At the PBEsol ΔSCF on r²SCAN+rVV10 geometries level, a Mo atom (in Cl2MoO2; bonded to 2 O and 2 Cl, and to 2 O of the surface) of reacted MoO2Cl2 (split into Cl2MoO (on O) and O (on Si)) on OH-terminated Si(111) (one OH per surface Si atom) (coverage 0.87 per nm²) (remark: not checked against measurements; an idealized termination; other products may be lower; less sure, as electrons probably drifted into a level that the hole pulls down; less sure for a transition metal in a compound) shows a Mo 3d5/2 BE shift relative to gas-phase MoO$_{2}$Cl$_{2}$ (Mo bonded to 2 O and 2 Cl) of -4.94 eV.
At the HSE06 ΔSCF on r²SCAN+rVV10 geometries level, a Mo atom (bonded to 2 O and 2 Cl, and to O of the surface) of intact adsorbed MoO2Cl2 on MgO with a hydroxylated (111) face carrying bridging OH at an areal density of 13.1 nm⁻² (coverage 1.09 per nm²) (remark: not checked against measurements; a bond of the surface opens; less sure, as electrons probably drifted into a level that the hole pulls down; less sure for a transition metal in a compound) shows a Mo 3d5/2 BE shift relative to gas-phase MoO$_{2}$Cl$_{2}$ (Mo bonded to 2 O and 2 Cl) of -4.20 eV.